Task: estimate the SevenNet-l3i5 (machine-learned potential) result for AlMg14Sb (P-6m2) (biaxially strained by -3.6% in the (10-10) plane).
Answer: strain energy 8.096 meV atom⁻¹ and average in-plane normal stress (+ tensile, − compressive) -1.692 GPa

Task: estimate the PBE result for SnHfO4 (Pmn21).
Answer: cell volume per atom 13 Å³/atom

Q: What does PET-OMat-S (machine-learned potential) give for CuPdNiSn (F-43m)?
A: The cell volume per atom is 15 Å³/atom.

Task: estimate the PET-MAD-S 1.6+D3(BJ) (machine-learned potential) result for Li2TiWF12 (R-3m).
Answer: wavenumber of the lowest-lying optical phonon at the Brillouin zone centre (negative if imaginary) -49.30 cm^-1

Task: estimate the PBE result for NdLaCo10 (Pmmm) (-0.5% biaxial strain in the (100) plane) (remark: doubtful).
Answer: DOS near E_F (about ±0.4 eV) 2.225 states/eV per atom and spin polarization near the Fermi level -14.40 %

Q: What does LDA give for ZnBeS2 (R3m) (biaxially strained by +2% in the (0001) plane)?
A: The directionally averaged hole effective mass (harmonic mean) is 0.485 m₀.

Q: What does PBE give for NbTaC2 (P-3m1)?
A: The incompressibility is 291 GPa.

Task: estimate the PBEsol result for TiTaWN3 (Pm).
Answer: heat of formation -1.3 eV/atom